Calculations on O vacancy in low-density a-InGaZnO4 (density 4.75 g/cm³) (168-atom model no. 6, EF = E_CBM, chemical potential from ½O2) with DD-PBE0 (remark: a learned potential made the glass; not checked against measurements) yield an E_form (q = +2, most stable site) of 4.14 eV and an E_form (q = 0, most stable site) of 2.55 eV.